DFT results

| compound | symmetry | theory | band gap with spin-orbit coupling in r2SCAN [eV] |
|---|---|---|---|
| W8Sb16O47S | P1, triclinic | r²SCAN with spin-orbit coupling | 1.43 |
| CsBe2Al2SbTe4 | P-42_1m, tetragonal | r²SCAN with spin-orbit coupling | 1.49 |